Calculated properties

1. initially clean α-MoO3(010) surface after adsorption of 0.8 HF molecules per nm², periodic surface cell, 1.29 nm² in area: r²SCAN+rVV10 (remark: from a provisional projection; the slab may be too thin) ICOHP(H-F), mean for added H bonded to 1 F -9.38 eV, ICOBI bond index of the H–F bonds, averaged over added H with F coordination number 1 0.68